InCrTe₄ [P2/m], using the CrAuTe₄ cell parameters; r²SCAN; electronic density of states near the Fermi level (within about 0.4 eV): 0.517 states/eV per atom; maximum local spin moment: 3.100 μ_B